First-principles data

LDA gives a neutral Ga vacancy in Ga2Al2SnO8 (C2/m) (39-atom cell) a net spin moment of the cell of 3 μB and a largest spin moment on one atom of 0.475 μB. r²SCAN+rVV10 gives the neutral point defect V_W (site 4 of 4) in trigonal ordered WSe0.25Te1.75 (No. 156) (36-atom cell) (remark: doubtful) a net spin moment of the cell of 0.262 μB and a largest spin moment on one atom of 0.162 μB. PBE+D3(BJ) gives S substituting for P in TiPI (P3m1) (1 in 9) a net spin moment of the cell of 1 μB and a largest spin moment on one atom of 0.143 μB. GGA-PBEsol predicts that the neutral point defect In_Cu (site 2 of 2) in tetragonal Cu3In2GaSe6 (No. 115) (24-atom cell) (remark: doubtful) has a net spin moment of the cell of 0.152 μB and a largest spin moment on one atom of 0.036 μB. GGA-PBEsol predicts that the point defect Sb_Cd in a sheet of cadmium chloride (CdCl2) (25% Sb) has a net spin moment of the cell of 1 μB and a largest spin moment on one atom of 0.364 μB. GGA-PBEsol gives the neutral point defect Br_i in orthorhombic cesium tetrabromoaluminate (CsAlBr4) (No. 62) (24-atom cell) a net spin moment of the cell of 1 μB and a largest spin moment on one atom of 0.508 μB. r²SCAN gives the neutral point defect Fe_Bi in tetragonal BiFeO2S (No. 99) (30-atom cell) a net spin moment of the cell of 5 μB and a largest spin moment on one atom of 3.771 μB. GGA-PBEsol gives the neutral point defect H_i in tetragonal Al3BN4 (No. 111) (under +2.4% of biaxial strain in the (001) plane, 32-atom cell) (remark: doubtful: the moment doesn't fit the electron count, so bands are partly filled on this k-mesh) a net spin moment of the cell of 0.785 μB and a largest spin moment on one atom of 0.149 μB.